First-principles data

GaN, manganese-nitrogen pair (Mn(Ga)–N(i)), charge 0, spin 5/2, about C1 symmetry, nucleus: Ga with 4 N at 1.85 to 1.92 Å, 3.62 Å from the atom with the most spin by PBEsol on HSE06 geometries (remark: a state with opposed spins is lower; not HSE06's ground state; the isotropic part lacks core polarization) => ⁶⁹Ga isotropic hyperfine coupling -14.5 MHz, axial hyperfine coupling constant b of ⁶⁹Ga (with A∥ = a + 2b) -0.81 MHz